Computed values

| Formula | Symmetry | Case | Functional | Remark | Result |
|---|---|---|---|---|---|
| Ni₄PtSc₅ (1 1 0) surface | P4/mmm | 8.9 Å film | DFT (PBEsol) | doubtful | average DOS within approximately ±0.2 eV of the Fermi level 0.683 states/eV per atom |
| Al₅N₃As₂ | C2 | - | hybrid DFT (HSE06) | - | calculated bandgap 1.71 eV |
| HgCsBrI₂ (0 1 0) surface | P2₁/m | 10.1 Å film | HISS | - | E_vac − E_VBM 6.97 eV |
| Sr5Ga2 | C2/c | (001) surface, 12.1 Å film | hybrid DFT (HSE06) | - | vacuum work function 2.75 eV |